Relaxed structures from a DFT study of the reaction N-AlMe(OiPr)* + N2H4 → N-Al(OiPr)(NHNH2)* + CH4 (co-reactant's ligand exchange; following N-H* + AlMe2(OiPr) → N-AlMe(OiPr)* + CH4; the grafted Al is bonded to one N and two NH2 of the surface) on β-Si3N4(0001) with 6.0 NH2 and 6.0 NH per nm²

They can include metastable forms, forms that only their symmetry keeps from distorting, and reference structures, such as a clean host or a free molecule. Many lattices were held, and may come from another functional. Learned potentials proposed many of the starting structures, and made any amorphous part.

A slab (1 Al, 4 C, 58 H, 71 N, 1 O and 45 Si atoms), relaxed in r2SCAN+rVV10 with the first 60 atoms held:
180
Lattice="13.1581 0 0 -6.5791 11.3953 0 0 0 25" pbc="T T F"
H 10.907 0.976 6
H 6.859 1.361 6
H 1.971 1.461 6
H 4.328 4.775 6
H 0.28 5.159 6
H 8.55 5.26 6
H -2.251 8.573 6
H 6.859 8.958 6
H 1.971 9.058 6
H 4.546 1.866 6.36
H -0.657 2.727 6.36
H 9.268 3.005 6.359
H -2.033 5.664 6.36
H 5.922 6.525 6.36
H 2.69 6.803 6.359
H 4.546 9.463 6.36
H -0.657 10.323 6.36
H -3.89 10.602 6.359
N 8.772 0 7.197
Si 10.487 0.212 7.197
Si 7.731 1.378 7.197
Si 1.52 2.207 7.197
N -0.203 2.392 7.197
N 4.609 2.426 7.197
N 8.752 2.779 7.197
N 2.193 3.798 7.197
Si 3.908 4.011 7.197
Si 1.152 5.177 7.197
Si 8.099 6.006 7.197
N -1.97 6.225 7.197
N 6.376 6.19 7.197
N 2.173 6.577 7.197
N -4.386 7.597 7.197
Si -2.672 7.809 7.197
Si 7.731 8.975 7.197
Si 1.52 9.804 7.197
N -0.203 9.989 7.197
N 4.609 10.023 7.197
N -4.406 10.375 7.197
N 4.386 0 8.649
N 10.985 1.02 8.649
N 1.97 1.372 8.649
N 6.782 1.406 8.649
Si 5.059 1.591 8.649
Si -1.152 2.42 8.649
Si 9.251 3.586 8.649
N -2.193 3.798 8.649
N 4.406 4.818 8.649
N 0.203 5.205 8.649
N 8.549 5.171 8.649
Si -1.52 5.39 8.649
Si 5.427 6.218 8.649
Si 2.672 7.384 8.649
N 4.386 7.597 8.649
N -2.173 8.617 8.649
N 1.97 8.969 8.649
N 6.782 9.003 8.649
Si 5.059 9.188 8.649
Si -1.152 10.017 8.649
Si -3.908 11.183 8.649
N 8.771 0 10.112
Si 10.491 0.201 10.095
Si 7.737 1.387 10.1
Si 1.504 2.207 10.1
N -0.219 2.393 10.097
N 4.616 2.415 10.094
N 8.76 2.79 10.092
N 2.193 3.795 10.127
Si 3.912 4 10.102
Si 1.164 5.189 10.099
Si 8.093 6.002 10.099
N -1.954 6.211 10.096
N 6.366 6.188 10.099
N 2.184 6.591 10.099
N -4.38 7.592 10.116
Si -2.662 7.794 10.097
Si 7.739 8.974 10.087
Si 1.508 9.807 10.105
N -0.221 9.99 10.093
N 4.625 10.012 10.116
N -4.408 10.387 10.097
N 10.951 1.04 11.538
Si 9.26 3.59 11.548
N 8.573 5.174 11.541
N -2.172 8.598 11.55
N 6.8 8.953 11.536
Si -1.173 10.01 11.548
N 4.368 0 11.648
N 1.936 1.371 11.557
N 6.793 1.418 11.552
Si 5.075 1.584 11.552
Si -1.163 2.404 11.558
N 4.392 4.814 11.556
N 0.224 5.212 11.553
Si -1.493 5.384 11.553
Si 5.41 6.218 11.55
Si 2.674 7.416 11.555
N 4.387 7.609 11.647
N 1.96 8.985 11.56
Si 5.078 9.209 11.618
Si -3.93 11.194 11.563
N -2.181 3.8 11.658
N 4.556 2.455 12.929
N 8.753 2.712 12.929
N -1.975 6.249 12.946
N 6.43 6.164 12.926
N 2.169 6.531 12.931
Si 7.758 8.9 12.948
N -0.185 10.01 12.928
Si 10.47 0.17 12.962
Si 7.725 1.337 13.02
Si 1.534 2.208 13.019
N -0.173 2.4 12.965
Si 3.88 4.017 13.005
Si 1.145 5.174 13.017
Si 8.123 5.971 13.007
Si -2.655 7.812 13.012
Si 1.503 9.792 13.041
N 4.723 10.1 13.017
N -4.438 10.305 12.953
N -4.357 7.553 13.144
N 2.196 11.37 13.118
N 2.178 3.806 13.164
H 4.095 1.823 13.59
H -0.475 3.138 13.606
H -2.387 5.615 13.63
H -3.676 10.261 13.632
H -0.51 10.688 13.62
H 9.449 2.769 13.665
H 2.767 6.726 13.726
H 5.872 5.959 13.754
H 6.138 7.975 14.247
N 6.718 1.281 14.402
N 2.182 1.395 14.392
H 5.955 1.941 14.444
N 0.16 5.097 14.436
N 8.638 5.15 14.438
N -2.264 8.722 14.425
N 6.703 8.818 14.376
N 11 0.779 14.52
H 11.752 1.457 14.544
N 4.421 4.819 14.466
N 1.778 9.029 14.542
H 1.821 0.473 14.593
H 8.279 4.218 14.602
H -0.498 5.845 14.602
H -1.301 8.989 14.578
H 1.324 8.132 14.656
Al 5.4 10.265 14.822
H 5.218 4.371 14.906
H 2.727 9.001 14.93
H 10.284 0.948 15.233
H 2.172 1.951 15.238
H 3.699 4.932 15.166
H 7.287 8.633 15.188
H 7.089 1.07 15.324
H 0.639 4.819 15.283
H 8.619 5.709 15.281
H -2.703 8.403 15.28
O 4.278 9.283 15.798
H 2.031 10.86 15.936
H 0.19 0.833 16.061
C 6.623 11.15 16.173
H -5.534 10.716 16.32
N 8.952 0.162 16.601
H 5.6 7.087 16.59
H 3.013 7.139 16.694
C 4.352 8.776 17.1
H 6.113 11.03 17.143
H 6.504 8.498 17.207
H 2.994 11.059 17.235
N 7.812 0.71 17.283
C 5.59 7.908 17.318
H 2.196 8.593 17.278
C 3.089 7.975 17.4
H 8.113 1.56 17.745
H 4.412 9.606 17.834
H 7.463 0.079 18.002
H 5.592 7.476 18.324
H 3.105 7.568 18.415

A slab (1 Al, 4 C, 58 H, 71 N, 1 O and 45 Si atoms), relaxed in r2SCAN+rVV10 with the first 60 atoms held:
180
Lattice="13.1581 0 0 -6.5791 11.3953 0 0 0 25" pbc="T T F"
H 10.907 0.976 6
H 6.859 1.361 6
H 1.971 1.461 6
H 4.328 4.775 6
H 0.28 5.159 6
H 8.55 5.26 6
H -2.251 8.573 6
H 6.859 8.958 6
H 1.971 9.058 6
H 4.546 1.866 6.36
H -0.657 2.727 6.36
H 9.268 3.005 6.359
H -2.033 5.664 6.36
H 5.922 6.525 6.36
H 2.69 6.803 6.359
H 4.546 9.463 6.36
H -0.657 10.323 6.36
H -3.89 10.602 6.359
N 8.772 0 7.197
Si 10.487 0.212 7.197
Si 7.731 1.378 7.197
Si 1.52 2.207 7.197
N -0.203 2.392 7.197
N 4.609 2.426 7.197
N 8.752 2.779 7.197
N 2.193 3.798 7.197
Si 3.908 4.011 7.197
Si 1.152 5.177 7.197
Si 8.099 6.006 7.197
N -1.97 6.225 7.197
N 6.376 6.19 7.197
N 2.173 6.577 7.197
N -4.386 7.597 7.197
Si -2.672 7.809 7.197
Si 7.731 8.975 7.197
Si 1.52 9.804 7.197
N -0.203 9.989 7.197
N 4.609 10.023 7.197
N -4.406 10.375 7.197
N 4.386 0 8.649
N 10.985 1.02 8.649
N 1.97 1.372 8.649
N 6.782 1.406 8.649
Si 5.059 1.591 8.649
Si -1.152 2.42 8.649
Si 9.251 3.586 8.649
N -2.193 3.798 8.649
N 4.406 4.818 8.649
N 0.203 5.205 8.649
N 8.549 5.171 8.649
Si -1.52 5.39 8.649
Si 5.427 6.218 8.649
Si 2.672 7.384 8.649
N 4.386 7.597 8.649
N -2.173 8.617 8.649
N 1.97 8.969 8.649
N 6.782 9.003 8.649
Si 5.059 9.188 8.649
Si -1.152 10.017 8.649
Si -3.908 11.183 8.649
N 8.775 0 10.132
Si 10.494 0.194 10.091
Si 7.739 1.391 10.106
Si 1.504 2.208 10.101
N -0.222 2.395 10.099
N 4.623 2.414 10.095
N 8.762 2.795 10.1
N 2.192 3.797 10.132
Si 3.915 3.995 10.101
Si 1.159 5.189 10.1
Si 8.087 6.009 10.101
N -1.963 6.215 10.093
N 6.363 6.179 10.093
N 2.173 6.591 10.093
N -4.389 7.6 10.133
Si -2.668 7.802 10.103
Si 7.731 8.99 10.112
Si 1.507 9.803 10.104
N -0.216 9.991 10.088
N 4.614 10.003 10.099
N -4.403 10.391 10.091
Si 5.414 6.191 11.548
Si -1.165 10.013 11.543
Si -3.901 11.205 11.542
N 4.392 0.012 11.623
N 10.981 1.015 11.55
N 1.937 1.373 11.557
N 6.809 1.428 11.566
Si 5.089 1.592 11.557
Si -1.169 2.419 11.555
Si 9.246 3.61 11.556
N 4.414 4.784 11.561
N 0.215 5.213 11.556
N 8.534 5.185 11.562
Si -1.504 5.397 11.554
Si 2.664 7.402 11.552
N 4.383 7.566 11.609
N -2.166 8.604 11.553
N 1.952 8.976 11.558
N 6.793 9.019 11.574
Si 5.062 9.154 11.565
N -2.192 3.809 11.653
Si 10.46 0.132 12.935
N 4.557 2.444 12.94
N 8.764 2.72 12.934
N 6.418 6.226 12.937
N -2.019 6.262 12.936
N 2.182 6.513 12.931
N -0.164 10.037 12.913
N 4.517 9.968 12.931
N -4.36 10.323 12.917
Si 7.723 1.364 13.047
Si 1.532 2.2 13.023
N -0.182 2.417 12.966
Si 3.891 4.012 13.02
Si 1.148 5.161 13.014
Si 8.116 6.03 13.02
Si -2.678 7.841 13.026
Si 7.729 8.996 13.044
Si 1.519 9.799 13.037
N 8.781 -0.001 13.188
N 2.183 3.789 13.186
N -4.385 7.614 13.197
H 4.155 1.804 13.625
H -0.466 3.174 13.596
H -2.422 5.625 13.623
H 2.928 6.486 13.627
H 6.058 6.889 13.621
H -3.6 10.277 13.597
H -0.513 10.683 13.622
H 9.365 2.91 13.728
H 12.109 1.188 14.235
N 2.082 1.353 14.419
N 4.336 4.916 14.431
N 0.137 5.094 14.42
N 8.648 5.178 14.437
N -2.222 8.733 14.428
H 1.815 0.381 14.514
N 11.323 0.563 14.474
N 6.763 1.31 14.454
H 5.325 5.101 14.548
H -0.523 5.852 14.541
H 1.483 7.995 14.471
N 1.768 8.968 14.514
N 6.77 9.122 14.462
H 6.054 2.008 14.617
H 8.18 4.305 14.647
H -1.247 8.952 14.586
Al 5.196 9.981 14.624
H 2.685 9.024 14.948
H 10.785 0.976 15.229
H 7.178 0.926 15.303
H 1.986 1.855 15.292
H 3.934 4.554 15.288
H 0.646 4.914 15.276
H 8.682 5.764 15.262
H -2.685 8.478 15.29
H 7.259 8.763 15.273
O 4.275 9.597 16.035
H 1.338 10.331 16.029
H 3.518 7.032 16.327
H 0.519 0.153 16.679
H 5.994 7.549 16.714
N 1.406 11.044 16.76
H -0.267 1.721 16.974
H 2.287 8.111 17.009
C 3.291 7.707 17.16
C 4.324 8.826 17.211
H 2.343 10.95 17.15
C -0.087 0.726 17.382
H 12.12 0.215 17.53
C 5.712 8.266 17.492
H 6.456 9.068 17.521
N 0.39 10.744 17.733
H 3.301 7.13 18.09
H 4.06 9.493 18.053
H 6.806 0.191 18.273
H 0.438 0.81 18.334
H 0.701 10.025 18.385
H 5.727 7.752 18.457

A slab (1 Al, 4 C, 58 H, 71 N, 1 O and 45 Si atoms), relaxed in r2SCAN+rVV10 with the first 60 atoms held:
180
Lattice="13.1581 0 0 -6.5791 11.3953 0 0 0 25" pbc="T T F"
H 10.907 0.976 6
H 6.859 1.361 6
H 1.971 1.461 6
H 4.328 4.775 6
H 0.28 5.159 6
H 8.55 5.26 6
H -2.251 8.573 6
H 6.859 8.958 6
H 1.971 9.058 6
H 4.546 1.866 6.36
H -0.657 2.727 6.36
H 9.268 3.005 6.359
H -2.033 5.664 6.36
H 5.922 6.525 6.36
H 2.69 6.803 6.359
H 4.546 9.463 6.36
H -0.657 10.323 6.36
H -3.89 10.602 6.359
N 8.772 0 7.197
Si 10.487 0.212 7.197
Si 7.731 1.378 7.197
Si 1.52 2.207 7.197
N -0.203 2.392 7.197
N 4.609 2.426 7.197
N 8.752 2.779 7.197
N 2.193 3.798 7.197
Si 3.908 4.011 7.197
Si 1.152 5.177 7.197
Si 8.099 6.006 7.197
N -1.97 6.225 7.197
N 6.376 6.19 7.197
N 2.173 6.577 7.197
N -4.386 7.597 7.197
Si -2.672 7.809 7.197
Si 7.731 8.975 7.197
Si 1.52 9.804 7.197
N -0.203 9.989 7.197
N 4.609 10.023 7.197
N -4.406 10.375 7.197
N 4.386 0 8.649
N 10.985 1.02 8.649
N 1.97 1.372 8.649
N 6.782 1.406 8.649
Si 5.059 1.591 8.649
Si -1.152 2.42 8.649
Si 9.251 3.586 8.649
N -2.193 3.798 8.649
N 4.406 4.818 8.649
N 0.203 5.205 8.649
N 8.549 5.171 8.649
Si -1.52 5.39 8.649
Si 5.427 6.218 8.649
Si 2.672 7.384 8.649
N 4.386 7.597 8.649
N -2.173 8.617 8.649
N 1.97 8.969 8.649
N 6.782 9.003 8.649
Si 5.059 9.188 8.649
Si -1.152 10.017 8.649
Si -3.908 11.183 8.649
N 8.774 0 10.133
Si 10.494 0.194 10.092
Si 7.74 1.391 10.104
Si 1.505 2.209 10.101
N -0.221 2.395 10.097
N 4.622 2.414 10.095
N 8.762 2.796 10.1
N 2.192 3.799 10.132
Si 3.915 3.995 10.101
Si 1.159 5.191 10.101
Si 8.087 6.009 10.101
N -1.963 6.214 10.094
N 6.363 6.178 10.092
N 2.172 6.593 10.094
N 8.769 7.6 10.132
Si -2.668 7.801 10.101
Si 7.731 8.99 10.11
Si 1.508 9.801 10.108
N -0.216 9.991 10.087
N 4.612 10.002 10.098
N -4.403 10.392 10.092
N 10.981 1.014 11.55
Si 5.414 6.19 11.547
N -2.17 8.607 11.549
Si -1.165 10.014 11.54
Si -3.903 11.206 11.544
N 4.391 0.012 11.625
N 1.94 1.377 11.558
N 6.809 1.43 11.565
Si 5.088 1.592 11.558
Si -1.17 2.418 11.552
Si 9.246 3.611 11.558
N 4.415 4.783 11.561
N 0.216 5.214 11.557
N 8.533 5.185 11.563
Si -1.503 5.397 11.556
Si 2.662 7.405 11.556
N 4.382 7.562 11.606
N 1.95 8.978 11.566
N 6.791 9.018 11.568
Si 5.058 9.151 11.563
N -2.194 3.809 11.654
Si 10.469 0.129 12.94
N 4.565 2.446 12.945
N 8.759 2.726 12.942
N 6.419 6.226 12.936
N -2.017 6.265 12.935
N 2.177 6.521 12.938
N -0.16 10.037 12.905
N 4.511 9.96 12.928
N -4.369 10.327 12.92
Si 7.73 1.36 13.035
Si 1.532 2.207 13.022
N -0.178 2.421 12.958
Si 3.894 4.015 13.022
Si 1.147 5.165 13.019
Si 8.116 6.031 13.02
Si -2.679 7.841 13.019
Si 7.726 8.993 13.036
Si 1.521 9.798 13.055
N 8.787 0.003 13.192
N 2.186 3.794 13.185
N -4.385 7.615 13.191
H 4.16 1.805 13.628
H -0.473 3.165 13.599
H -2.418 5.631 13.626
H 2.926 6.491 13.63
H 6.059 6.893 13.617
H -3.609 10.278 13.599
H -0.531 10.643 13.634
H 9.397 2.87 13.718
H 12.164 1.141 14.15
N 11.366 0.555 14.45
N 6.754 1.296 14.447
N 2.069 1.363 14.426
N 4.337 4.92 14.431
N 0.135 5.084 14.419
N 8.655 5.189 14.438
N -2.221 8.737 14.423
N 6.763 9.103 14.45
H 1.822 0.388 14.529
H 1.596 8.014 14.548
N 1.769 9.011 14.547
H 6.081 2.022 14.637
H 8.224 4.296 14.639
H 5.323 5.106 14.558
H -0.518 5.844 14.56
H -1.236 8.9 14.591
Al 5.196 9.975 14.62
H 2.602 9.222 15.084
H 10.913 1.016 15.246
H 7.233 8.701 15.25
H 7.183 0.914 15.278
H 2.025 1.867 15.302
H 3.915 4.582 15.287
H 0.624 4.858 15.275
H 8.673 5.769 15.268
H -2.7 8.469 15.273
O 4.347 9.623 16.094
H 3.49 7.064 16.194
H -4.832 10.387 16.386
H 5.98 7.41 16.548
H -3.147 10.924 16.531
H -0.31 0.946 16.587
H 2.33 8.121 17.026
C 3.323 7.672 17.091
C -4.038 10.641 17.091
H 10.584 0.057 17.15
C 4.402 8.741 17.196
N 10.996 0.977 17.316
C 5.771 8.096 17.376
H 6.563 8.85 17.416
N 12.419 0.854 17.504
H 2.22 0.077 17.721
H -3.818 9.777 17.719
H 6.072 11.312 17.828
H 3.351 7.014 17.965
H 4.197 9.342 18.101
H 10.615 1.365 18.17
H 5.799 7.526 18.309

A slab (1 Al, 4 C, 58 H, 71 N, 1 O and 45 Si atoms), relaxed in r2SCAN+rVV10 with the first 60 atoms held:
180
Lattice="13.1581 0 0 -6.5791 11.3953 0 0 0 25" pbc="T T F"
H 10.907 0.976 6
H 6.859 1.361 6
H 1.971 1.461 6
H 4.328 4.775 6
H 0.28 5.159 6
H 8.55 5.26 6
H -2.251 8.573 6
H 6.859 8.958 6
H 1.971 9.058 6
H 4.546 1.866 6.36
H -0.657 2.727 6.36
H 9.268 3.005 6.359
H -2.033 5.664 6.36
H 5.922 6.525 6.36
H 2.69 6.803 6.359
H 4.546 9.463 6.36
H -0.657 10.323 6.36
H -3.89 10.602 6.359
N 8.772 0 7.197
Si 10.487 0.212 7.197
Si 7.731 1.378 7.197
Si 1.52 2.207 7.197
N -0.203 2.392 7.197
N 4.609 2.426 7.197
N 8.752 2.779 7.197
N 2.193 3.798 7.197
Si 3.908 4.011 7.197
Si 1.152 5.177 7.197
Si 8.099 6.006 7.197
N -1.97 6.225 7.197
N 6.376 6.19 7.197
N 2.173 6.577 7.197
N -4.386 7.597 7.197
Si -2.672 7.809 7.197
Si 7.731 8.975 7.197
Si 1.52 9.804 7.197
N -0.203 9.989 7.197
N 4.609 10.023 7.197
N -4.406 10.375 7.197
N 4.386 0 8.649
N 10.985 1.02 8.649
N 1.97 1.372 8.649
N 6.782 1.406 8.649
Si 5.059 1.591 8.649
Si -1.152 2.42 8.649
Si 9.251 3.586 8.649
N -2.193 3.798 8.649
N 4.406 4.818 8.649
N 0.203 5.205 8.649
N 8.549 5.171 8.649
Si -1.52 5.39 8.649
Si 5.427 6.218 8.649
Si 2.672 7.384 8.649
N 4.386 7.597 8.649
N -2.173 8.617 8.649
N 1.97 8.969 8.649
N 6.782 9.003 8.649
Si 5.059 9.188 8.649
Si -1.152 10.017 8.649
Si -3.908 11.183 8.649
Si 10.496 0.193 10.093
Si 7.743 1.385 10.096
Si 1.503 2.205 10.103
N -0.222 2.392 10.098
N 4.618 2.416 10.094
N 8.758 2.793 10.095
N 2.193 3.795 10.134
Si 3.913 4.001 10.102
Si 1.163 5.19 10.101
Si 8.083 6.007 10.1
N -1.96 6.211 10.094
N 6.36 6.183 10.094
N 2.181 6.592 10.097
N 8.772 7.595 10.124
Si -2.669 7.796 10.097
Si 7.734 8.985 10.106
Si 1.51 9.803 10.105
N -0.216 9.991 10.087
N 4.623 10.006 10.114
N -4.4 10.389 10.092
N 2.196 11.393 10.12
N 10.955 1.03 11.542
Si 5.085 1.589 11.547
N -2.167 8.6 11.545
Si -1.167 10.01 11.537
Si -3.909 11.196 11.549
N 4.386 0.009 11.634
N 1.932 1.368 11.566
N 6.802 1.417 11.551
Si -1.175 2.411 11.552
Si 9.245 3.603 11.55
N 4.409 4.799 11.559
N 0.22 5.208 11.555
N 8.533 5.175 11.555
Si -1.498 5.386 11.552
Si 5.414 6.209 11.555
Si 2.673 7.41 11.558
N 4.389 7.593 11.637
N 1.956 8.98 11.562
N 6.808 9.006 11.562
Si 5.082 9.188 11.609
N -2.196 3.804 11.652
Si 10.461 0.149 12.949
N 4.582 2.465 12.929
N 8.742 2.722 12.934
N -1.997 6.247 12.937
N 6.423 6.222 12.941
N 2.175 6.522 12.933
N -0.173 10.021 12.908
N -4.358 10.306 12.94
Si 7.729 1.343 13.013
Si 1.519 2.212 13.024
N -0.185 2.419 12.957
Si 3.893 4.028 13.02
Si 1.148 5.167 13.019
Si 8.119 6.015 13.011
Si -2.664 7.816 13.007
Si 7.728 8.954 13.033
Si 1.511 9.788 13.047
N 4.645 10.051 12.997
N 2.188 3.792 13.189
N -4.363 7.591 13.171
N 2.192 11.379 13.152
H -3.548 10.159 13.549
H -0.478 3.165 13.595
H -2.408 5.615 13.623
H 2.911 6.514 13.638
H 6.101 6.942 13.594
H -0.543 10.628 13.636
H 4.344 1.823 13.676
H 9.407 2.836 13.691
H 2.156 0.369 14.301
N 6.753 1.291 14.441
H 11.905 1.36 14.377
N 4.34 4.917 14.429
N 0.145 5.083 14.425
N 8.662 5.173 14.432
N -2.214 8.716 14.416
N 6.739 8.951 14.415
N 11.127 0.708 14.491
N 1.932 1.348 14.473
N 1.776 9.014 14.537
H 8.228 4.277 14.615
H 5.311 5.168 14.55
H -0.503 5.842 14.582
H 1.562 8.025 14.551
H -1.228 8.887 14.57
H 6.222 2.114 14.69
Al 5.337 10.103 14.757
H 2.651 9.187 15.027
H 2.621 1.78 15.073
H 7.204 0.873 15.245
H 10.503 1.05 15.212
H 7.238 8.518 15.184
H 3.887 4.666 15.297
H 0.635 4.829 15.274
H 8.635 5.752 15.263
H -2.66 8.387 15.264
H 0.564 0.469 15.63
H 4.563 0.208 15.995
O 4.269 9.532 16.04
N 6.553 11.169 16.117
H 3.257 7.025 16.166
H -3.466 10.623 16.252
H 5.78 7.259 16.368
H -5.97 10.478 16.515
C -2.676 11.181 16.756
H 2.192 8.168 17.006
N 12.372 0.456 17.135
C 3.151 7.65 17.06
C 4.306 8.644 17.129
C 5.623 7.882 17.254
H 5.002 11.241 17.331
H 3.471 0.581 17.366
H 6.477 8.56 17.358
H -2.101 10.505 17.389
H 3.152 7 17.942
H -0.23 0.541 17.981
H 5.606 7.237 18.138
H 4.176 9.232 18.06

A slab (1 Al, 4 C, 58 H, 71 N, 1 O and 45 Si atoms), relaxed in r2SCAN+rVV10 with the first 60 atoms held:
180
Lattice="13.1581 0 0 -6.5791 11.3953 0 0 0 25" pbc="T T F"
H 10.907 0.976 6
H 6.859 1.361 6
H 1.971 1.461 6
H 4.328 4.775 6
H 0.28 5.159 6
H 8.55 5.26 6
H -2.251 8.573 6
H 6.859 8.958 6
H 1.971 9.058 6
H 4.546 1.866 6.36
H -0.657 2.727 6.36
H 9.268 3.005 6.359
H -2.033 5.664 6.36
H 5.922 6.525 6.36
H 2.69 6.803 6.359
H 4.546 9.463 6.36
H -0.657 10.323 6.36
H -3.89 10.602 6.359
N 8.772 0 7.197
Si 10.487 0.212 7.197
Si 7.731 1.378 7.197
Si 1.52 2.207 7.197
N -0.203 2.392 7.197
N 4.609 2.426 7.197
N 8.752 2.779 7.197
N 2.193 3.798 7.197
Si 3.908 4.011 7.197
Si 1.152 5.177 7.197
Si 8.099 6.006 7.197
N -1.97 6.225 7.197
N 6.376 6.19 7.197
N 2.173 6.577 7.197
N -4.386 7.597 7.197
Si -2.672 7.809 7.197
Si 7.731 8.975 7.197
Si 1.52 9.804 7.197
N -0.203 9.989 7.197
N 4.609 10.023 7.197
N -4.406 10.375 7.197
N 4.386 0 8.649
N 10.985 1.02 8.649
N 1.97 1.372 8.649
N 6.782 1.406 8.649
Si 5.059 1.591 8.649
Si -1.152 2.42 8.649
Si 9.251 3.586 8.649
N -2.193 3.798 8.649
N 4.406 4.818 8.649
N 0.203 5.205 8.649
N 8.549 5.171 8.649
Si -1.52 5.39 8.649
Si 5.427 6.218 8.649
Si 2.672 7.384 8.649
N 4.386 7.597 8.649
N -2.173 8.617 8.649
N 1.97 8.969 8.649
N 6.782 9.003 8.649
Si 5.059 9.188 8.649
Si -1.152 10.017 8.649
Si -3.908 11.183 8.649
N 8.773 0.001 10.133
Si 10.495 0.2 10.097
Si 7.738 1.388 10.1
Si 1.507 2.207 10.1
N -0.218 2.396 10.09
N 4.615 2.409 10.092
N 8.759 2.793 10.097
N 2.19 3.798 10.125
Si 3.911 3.996 10.103
Si 1.161 5.19 10.101
Si 8.089 6.018 10.095
N -1.958 6.216 10.095
N 6.363 6.186 10.094
N 2.184 6.594 10.101
N -4.387 7.606 10.127
Si -2.667 7.801 10.102
Si 7.729 8.993 10.112
Si 1.509 9.805 10.1
N -0.216 9.986 10.094
N 4.606 10.006 10.098
N -4.405 10.392 10.096
N 10.989 1.01 11.544
Si 5.069 1.566 11.544
Si -1.162 2.415 11.547
Si 9.25 3.621 11.54
N 8.564 5.202 11.543
N 1.951 1.375 11.553
N 6.794 1.406 11.552
N 4.404 4.792 11.555
N 0.225 5.234 11.561
Si -1.497 5.399 11.559
Si 5.418 6.19 11.553
Si 2.679 7.404 11.559
N -2.165 8.598 11.556
N 1.966 8.982 11.56
N 6.785 9.019 11.559
Si 5.066 9.203 11.577
Si -1.162 10.001 11.554
Si -3.928 11.187 11.568
N -2.203 11.379 11.645
N -2.188 3.808 11.652
N 4.396 7.592 11.67
N 4.562 2.412 12.925
N -0.139 2.464 12.923
N 8.705 2.77 12.918
N 6.439 6.166 12.917
N -2.016 6.264 12.942
N -0.143 10.032 12.93
Si 10.498 0.197 13.002
Si 7.716 1.384 13.018
Si 1.558 2.223 13.011
Si 3.928 3.989 13.032
Si 1.166 5.167 13.018
Si 8.129 6.022 13.005
N 2.187 6.538 12.956
Si -2.692 7.838 13.02
Si 1.555 9.84 13.007
N 4.54 10.016 12.98
N -4.442 10.321 12.952
Si 7.667 8.963 13.064
N 8.784 0.038 13.197
N 2.213 3.813 13.165
N -4.39 7.61 13.184
H 4.137 1.783 13.608
H -0.432 3.214 13.556
H -2.405 5.624 13.633
H -3.693 10.296 13.645
H -0.498 10.702 13.612
H 9.272 3.01 13.721
H 2.893 6.612 13.69
H 6.024 6.646 13.711
H 11.993 1.475 14.184
N 11.096 1.037 14.415
N 6.738 1.324 14.437
N 2.105 1.392 14.417
N 0.149 5.077 14.416
N 8.649 5.187 14.448
H 1.845 8.032 14.447
N -2.236 8.739 14.421
N 6.634 8.89 14.433
N 2.082 9.018 14.444
H 5.569 4.541 14.474
N 4.555 4.605 14.506
Al 4.786 8.999 14.508
H 1.757 0.459 14.589
H 6.009 2.011 14.577
H -0.508 5.835 14.552
H -1.254 8.928 14.563
H 8.123 4.357 14.692
H 4.362 5.576 14.749
H 10.49 1.763 14.779
H 7.05 8.247 15.103
H 8.691 5.808 15.248
O 4.292 7.434 15.185
H 7.189 1.056 15.3
H 2.144 1.951 15.259
H 0.652 4.867 15.269
H -2.699 8.468 15.278
H 1.727 9.429 15.302
H 5.064 11.111 15.603
H 2.854 11.013 15.836
N 4.651 10.262 16.046
H 1.868 6.733 16.159
H 2.965 5.345 16.339
C 3.928 7.279 16.553
N 3.39 10.675 16.635
C 2.731 6.348 16.709
H -0.15 1.437 16.778
H 5.248 9.922 16.795
H -5.819 11.31 16.881
H 5.431 5.784 16.956
H 3.624 8.252 16.969
H 10.167 0.118 17.184
H 5.98 7.445 17.241
C 5.128 6.763 17.341
C 0.414 0.782 17.444
H 1.275 1.32 17.84
H 2.449 6.272 17.764
H -0.217 0.463 18.275
H 4.894 6.661 18.405
